crystal  symmetry  system  functional  result  measured
FeP2O6  C2/c  -  r2SCAN+U  density 3.24 g/cm³; energy above competing phases -36 meV/atom  -
perovskite calcium hafnium sulfide  -  -  r²SCAN  shear modulus 45 GPa; Young's modulus 113 GPa  -
cubic Be₂C (diberyllium carbide)  Fm-3m, no. 225  -  diffusion Monte Carlo on cohesion (with LDA's fixed nodes)  cohesive energy by diffusion Monte Carlo 5.06 eV per atom  cohesive energy = 5.12 eV per atom (cubic, atomization energy from thermochemical data at 298 K)
Pb3Zr2TiO9  P3m1  -  r²SCAN  magnetic moment 0.00 μB/atom  -
hexagonal CrSr₃N₃(10-12) surface  P6₃/m, no. 176  no spin  r²SCAN  work function 2.36 eV  -
gasparite-(La) (lanthanum orthoarsenate)  -  (021) surface plane  r²SCAN  surface energy 0.72 J/m2  -
rhombohedral ZrUC₂  R-3m, no. 166  -  r²SCAN  magnetic moment 0.00 μB/atom  -
monoclinic RhAs₂ (rhodium diarsenide)  P2₁/c, no. 14  -  r²SCAN  energy given off on taking up O2 3.45 eV per molecule; mass that the first step takes up as O2 15.8 %  -
hexagonal Ca₃BO₃As  P6₃/mmc, no. 194  -  r²SCAN  volume 16.9 Å³/atom  -
AgCoF6  P-1  -  r2SCAN+U  density 4.45 g/cm³; energy above competing phases 15 meV/atom  -
CdAlSbS  Pca21  -  r2SCAN+rVV10  shear modulus 24 GPa; Young's modulus 62 GPa  -
monoclinic In₂FeLi₃O₆  C2/m, no. 12  -  r2SCAN+U  largest atomic moment 4.03 μB; magnetisation 0.00 T; lead of parallel spins over the best other order -3 meV per magnetic atom  -
orthorhombic CuSr₂F₆  Cmce, no. 64  start: HSE06  DFT (HSE06)  band gap of the HSE06 run from which G0W0 starts 5.55 eV  -
tetragonal SnCd₂SiP₄  I-4, no. 82  -  a learned potential, at 300 K with vibrations, on a structure that the potential relaxed and DFT didn't  volume at 300 K with vibrations by a learned potential 22.99 Å³ per atom  -
inverse spinel nickel(II) aluminate  Imma, no. 74  -  r2SCAN+U  shear modulus 82 GPa; Young's modulus 218 GPa  -
CrVO4-type InPO4  Cmcm  -  r²SCAN  magnetic moment 0.00 μB/atom  -
InGeTe3  R-3  light: 638, lifetime: 1, gap: HSE06, bands: semilocal  a photovoltaic cell's simulation (drift-diffusion, with HSE06's gap and AMSET on r2SCAN's bands)  cell efficiency under the laser at 638 nm 24.64 %; open-circuit voltage under the laser at 638 nm 0.63 V; short-circuit current per watt under the laser at 638 nm 507 mA/W; fill factor under the laser at 638 nm 77 %  -
δ-Ni₃Sb  -  -  isotropic Eliashberg theory in PBEsol  superconducting temperature by isotropic Eliashberg theory 0.0 K  -
Zr2IrAl3  R-3m  (11-23) surface  r²SCAN  surface energy 1.96 J/m2  -
orthorhombic NiTa₃B₃(010) surface  Cmcm, no. 63  no spin  r²SCAN  surface energy 3.53 J/m2  -
tetragonal InAgI₄  I-4, no. 82  -  the RPA on a reaction (on r2SCAN's orbitals)  energy to give off solid I by the RPA 0.78 eV per I atom  -
cubic SrSiO₃ (strontium metasilicate)  Pm-3m, no. 221  -  diffusion Monte Carlo on cohesion (with LDA's fixed nodes, against r2SCAN)  correction by diffusion Monte Carlo to the cohesive energy -0.01 eV per atom  -
trigonal Ni₃Sr₄O₉(10-10) surface  P321, no. 150  -  r²SCAN  surface energy 1.23 J/m2  -
BaZnF4  Cmc21  -  HSE  calculated band gap 7.14 eV  -
nickelskutterudite (NiAs₃)  -  -  r²SCAN  formation energy -0.19 eV/atom  -
rhombohedral Sb₂SiTe₄  R-3m, no. 166  -  r2SCAN+rVV10  volume 30.3 Å³/atom  -
Ti3InN  Pm-3m  (310) surface  r²SCAN  surface energy 1.95 J/m2  -
tetragonal InAuSe₂  I-42m, no. 121  -  HSE06, with r2SCAN's spin-orbit correction  calculated band gap in the cell 2.39 eV  -
cubic HfCa₆O₈  Fm-3m, no. 225  -  r2SCAN+rVV10  bulk modulus 112 GPa  -
hexagonal BeZrB  P-6m2, no. 187  -  r²SCAN  formation energy -0.63 eV/atom  -
hexagonal V₃Nb₂Si  P6₃/mmc, no. 194  -  r²SCAN  bulk modulus 198 GPa  -
rhombohedral V₂Te₃  R-3c, no. 167  -  r2SCAN+DMFT at 600 K with a fixed double counting, paramagnetic  paramagnet's gap by DMFT 0.0 eV; largest instantaneous local moment along one axis by DMFT 2.57 μB; paramagnet's largest lasting local moment along one axis by DMFT 2.07 μB  -